{"formula": "Pb2ZrTiO6", "sg": "Pmm2", "case": "started as Pm", "xc": "PBE+U", "remark": "doubtful: it includes the strain energy of another functional's geometry", "structural energy difference relative to the Pmm2 form [meV/atom]": 0.02}
{"formula": "ditantalum pentoxide (Ta2O5)", "sg": "Pbam, #55", "xc": "SevenNet-0 (machine-learned potential)", "remark": "doubtful", "structural energy difference relative to the Pmm2 form [meV/atom]": 25.99}
{"formula": "Sr2ZrTiO6", "sg": "P4mm, #99", "xc": "PBE+U", "remark": "doubtful: it includes the strain energy of another functional's geometry", "structural energy difference relative to the Pmm2 form [meV/atom]": 0.39}
{"formula": "Pb2HfTiO6", "sg": "R3m, #160", "xc": "rev-vdW-DF2", "remark": "doubtful: it includes the strain energy of another functional's geometry", "structural energy difference relative to the Pmm2 form [meV/atom]": 0.77}